Simulation summary

SnCo4Si7 (P-43m) by GGA-PBEsol -> formation energy -0.45 eV/atom
Nb3Ru6In2Ga (Immm) by GGA-PBEsol -> average volume per atom 15.2 Å^3/atom
InVO4 (Cmcm) by AM05 (remark: doubtful: it includes the strain energy of another functional's geometry) -> formation energy -2.14 eV/atom
Sc2Rb2F4Br3Cl (I4mm) by DD-RSH-CAM -> computed band gap 7.85 eV